orthorhombic SrCa7Mn6Fe2O24 (Amm2)
functional: HSE06
largest magnitude of the magnetisation integrated over one Fe-centred atomic sphere: 3.46 μB
largest magnitude of the magnetisation integrated over one Mn-centred atomic sphere: 2.66 μB